Computed values

According to perturbation theory (r²SCAN), orthorhombic ordered Mg0.75Hg0.25O (Pmn21, no. 31) has an ε_inf specified in the AMSET settings of 3.8.

According to perturbation theory (r²SCAN), tetragonal ZnAlBS4 (I-4, no. 82) has an ε_inf specified in the AMSET settings of 5.2.

At the perturbation theory (r²SCAN) level, uklonskovite (NaMg(SO4)F·2H2O) shows an ε_inf specified in the AMSET settings of 2.2.

At the perturbation theory (r²SCAN) level, Sr3Sn2O7 (Cmc21) shows an ε_inf specified in the AMSET settings of 3.8.

At the perturbation theory (r²SCAN) level, BaSe2S (P21) (temperature: 300, bands: hse06, carriers: holes, doping: 19) shows an ε_inf specified in the AMSET settings of 6.5.

At the perturbation theory (r²SCAN) level, Ag2SiSe3 (Cmc21) shows an ε_inf specified in the AMSET settings of 7.5.

At the perturbation theory (r²SCAN) level, rhombohedral CaGeSe2 (R-3m, no. 166) (temperature: 900, bands: hse06, carriers: holes, doping: 19) shows an ε_inf specified in the AMSET settings of 9.5.

According to perturbation theory (r²SCAN), tetragonal AgCd2AlS4 (I-4, no. 82) has an ε_inf specified in the AMSET settings of 5.4.

At the perturbation theory (r²SCAN) level, tetragonal ordered Mg0.2Cd0.8S (I-4, no. 82) shows an ε_inf specified in the AMSET settings of 5.0.

At the perturbation theory (r²SCAN) level, CdGaSbTe (Pmn21) (temperature: 300, bands: hse06, carriers: electrons, doping: 19) shows an ε_inf specified in the AMSET settings of 10.9.

At the perturbation theory (r²SCAN) level, tetragonal Cu2BeSiTe4 (I-42m, no. 121) shows an ε_inf specified in the AMSET settings of 10.8.

At the perturbation theory (r²SCAN) level, tetragonal Cu2CdSiSe4 (I-42m, no. 121) (temperature: 600, bands: hse06, carriers: electrons, doping: 19) shows an ε_inf specified in the AMSET settings of 8.5.

According to perturbation theory (r²SCAN), orthorhombic Sc2SeS2 (Fddd, no. 70) (temperature: 600, bands: hse06, carriers: electrons, doping: 19) has an ε_inf specified in the AMSET settings of 7.6.

At the perturbation theory (r²SCAN) level, lead-tin yellow type I (Pb2SnO4) (P42/mbc, no. 135) shows an ε_inf specified in the AMSET settings of 4.8.

At the perturbation theory (r²SCAN) level, rhombohedral Al2CO (R-3m, no. 166) shows an ε_inf specified in the AMSET settings of 5.4.

According to perturbation theory (r²SCAN), tetragonal CuGa3P2Se2 (P-4m2, no. 115) has an ε_inf specified in the AMSET settings of 9.4.

According to perturbation theory (r²SCAN), α-GeS has an ε_inf specified in the AMSET settings of 10.3.

At the perturbation theory (r²SCAN) level, triclinic SiAsS (P-1, no. 2) shows an ε_inf specified in the AMSET settings of 6.7.

At the perturbation theory (r²SCAN) level, monoclinic Be2Ge2AsP3 (C2, no. 5) shows an ε_inf specified in the AMSET settings of 10.0.

According to perturbation theory (r²SCAN), Zn2TeS (I-42d) (temperature: 600, bands: hse06, carriers: electrons, doping: 19) has an ε_inf specified in the AMSET settings of 6.8.

According to perturbation theory (r²SCAN), tetragonal Ga4SnSb2Se (I-42m, no. 121) has an ε_inf specified in the AMSET settings of 15.4.

According to perturbation theory (r²SCAN), monoclinic LaCoN3 (C2/m, no. 12) has an ε_inf specified in the AMSET settings of 11.1.

According to perturbation theory (r²SCAN), tetragonal Ag2GaBS4 (I-4, no. 82) (temperature: 600, bands: hse06, carriers: electrons, doping: 19) has an ε_inf specified in the AMSET settings of 6.7.

According to perturbation theory (r²SCAN), rhombohedral ordered MgSe0.5S0.5 (R-3m, no. 166) (temperature: 900, bands: hse06, carriers: electrons, doping: 19) has an ε_inf specified in the AMSET settings of 5.3.

At the perturbation theory (r²SCAN) level, cubic ordered In0.125Al0.875As (F-43m, no. 216) shows an ε_inf specified in the AMSET settings of 8.6.

At the perturbation theory (r²SCAN) level, tetragonal Ga4GeSb2Te (I-42m, no. 121) (temperature: 600, bands: hse06, carriers: electrons, doping: 19) shows an ε_inf specified in the AMSET settings of 14.5.

At the perturbation theory (r²SCAN) level, In3AsSe6 (P-1) shows an ε_inf specified in the AMSET settings of 8.7.

At the perturbation theory (r²SCAN) level, CaBi2Se4 (R-3m) (temperature: 900, bands: hse06, carriers: electrons, doping: 19) shows an ε_inf specified in the AMSET settings of 10.4.

At the perturbation theory (r²SCAN) level, rhombohedral Pb3CdSe4 (R-3m, no. 166) (temperature: 600, bands: hse06, carriers: electrons, doping: 19) shows an ε_inf specified in the AMSET settings of 15.2.

At the perturbation theory (r²SCAN) level, triclinic As2OS2 (P-1, no. 2) shows an ε_inf specified in the AMSET settings of 6.7.

At the perturbation theory (r²SCAN) level, rhombohedral PbSb2Te4 (R-3m, no. 166) (temperature: 600, bands: hse06, carriers: electrons, doping: 19) shows an ε_inf specified in the AMSET settings of 31.2.

At the perturbation theory (r²SCAN) level, cubic ordered Ge0.125Si0.875 (P-43m, no. 215) shows an ε_inf specified in the AMSET settings of 12.0.